Calculated properties

formula & space group & functional & ε$_{misfit}$ on Ge(001) (best match with symmetry retained) [%] & minimum matching area on Ge(001) within 2% lattice mismatch [Å²] & in-plane strain for the best simple symmetry-conserving match to the germanium (001) substrate [%] & lattice mismatch strain with Ge(001) at the best simple match [%] \\
\hline
Ca3MgHf3ZrO12 & P41 & r²SCAN & 0.9 & 64 & 0.9 & 0.9 \\
SrAg$_{2}$F$_{8}$ & I422 & r²SCAN & 1.6 & 32 & 1.6 & 1.6 \\